Calculations on ZnAl2PbO6 (zinc aluminum lead oxide) (space group P-6m2, no. 187) with SevenNet-l3i5 (machine-learned potential) yield a V/N of 11.9 A^3/atom.

Calculations on NbTi3Si2Ge2 (space group Pmmm, no. 47) (16 GPa) with optB88-vdW yield a V/N of 14.4 A^3/atom.

Calculations on V2MoRu intermetallic (space group Fm-3m, no. 225) with r²SCAN yield a density of states N(E) averaged over approximately EF ± 0.2 eV of 0.427 states/eV per atom.

Calculations on ordered Ge0.2Si0.8C (space group I-4m2, no. 119) (in the SnSi4C5 lattice) with GFN1-xTB (tight binding) yield a calculated Eg (direct) of 2.315 eV.

With AM05, we obtain for Ag3Cu3Sn2 intermetallic (space group Pmm2, no. 25) (5 GPa) a density of states N(E) averaged over approximately EF ± 0.2 eV of 0.262 states/eV per atom.

Calculations on MnAuNiIn intermetallic (space group P4/nmm, no. 129) with DFT-LDA yield a net spin moment of 1.00 μ_B/atom.

With GGA-PBE, we obtain for TaNbGe2 (space group R-3m) a V/N of 18.2 A^3/atom.

With r²SCAN+rVV10, we obtain for CdPbS2 (cadmium lead sulfide) (space group P3m1, no. 156) (in the CdHgS2 lattice) a lowest optical phonon frequency at Γ (imaginary shown as negative) of -38.72 cm-1.